Simulation summary

crystal; space group; system; method; remark; result
Y7Pt3; P63mc; neutral C interstitial, 40-atom cell; HSE03; -; density of states within about 0.4 eV of the Fermi level 1.130 states/eV per atom
Hf₂MoGa₅; #139; neutral molybdenum vacancy, 32-atom host supercell; HSE06; -; density of states within about 0.4 eV of the Fermi level 0.359 states/eV per atom
CeNiAs; #187; arsenic-site aluminum, 1 in every 8 substituted; PBEsol+SOC; -; "density of states within about 0.4 eV of the Fermi level 2.363 states/eV per atom; net spin moment of the cell 3.093 μB; largest spin moment on one atom 0.364 μB; largest orbital moment on one atom, in size 0.225 μB"
Mg₃HfZr₂Ni₃; #38; -; MVS; -; density of states within about 0.4 eV of the Fermi level 0.772 states/eV per atom
ZrTi₂Fe₃; #123; neutral iron vacancy (next to 6 Fe, 4 Ti and 4 Zr), 54-atom host supercell; r2SCAN+rVV10; doubtful; density of states within about 0.4 eV of the Fermi level 0.348 states/eV per atom
La3Bi2Te; Immm; neutral H interstitial, 30-atom cell; PBEsol; -; density of states within about 0.4 eV of the Fermi level 0.384 states/eV per atom
Cu7Al; Fm-3m; neutral Al-on-Cu antisite (next to 2 Al and 10 Cu), 32-atom cell; HSE06; -; density of states within about 0.4 eV of the Fermi level 0.218 states/eV per atom
Sr₄Zn₃Ga; #25; neutral gallium vacancy, 32-atom host supercell; r2SCAN; -; density of states within about 0.4 eV of the Fermi level 0.785 states/eV per atom
Ca₂PtZn₃Ga₄; #115; calcium-site sodium, 1 in every 8 substituted; r2SCAN; -; density of states within about 0.4 eV of the Fermi level 0.367 states/eV per atom
α-tin; #227; substitutional nickel, 1 in every 32 substituted; BEEF-vdW; -; density of states within about 0.4 eV of the Fermi level 0.312 states/eV per atom
Y₃PtGa₃Sn₂; #157; neutral tin vacancy, 27-atom host supercell; r2SCAN; -; density of states within about 0.4 eV of the Fermi level 0.426 states/eV per atom
Ta₂WN₃; #143; -; PBEsol; -; density of states within about 0.4 eV of the Fermi level 0.384 states/eV per atom
Ti4TaV3C4; R3m; Mg substituting for Ti (site 2 of 2), 1 in 8; HSEsol; -; density of states within about 0.4 eV of the Fermi level 0.485 states/eV per atom
MgY2; P4/mmm; Zr substituting for Y (13-fold site), 1 in 16; optPBE-vdW; -; density of states within about 0.4 eV of the Fermi level 1.268 states/eV per atom
MgMo₂O₅; #63; oxygen-site sulfur (next to 1 Mg and 3 Mo), 1 in every 30 substituted; PBEsol; doubtful: the cells may differ in a second way, such as a distortion that only some of them made, so their differences needn't come from the stated change; density of states within about 0.4 eV of the Fermi level 0.372 states/eV per atom
AgCu₄Zn₈; #12; neutral silver antisite on the copper site, 26-atom host supercell; r2SCAN+D4; -; density of states within about 0.4 eV of the Fermi level 0.195 states/eV per atom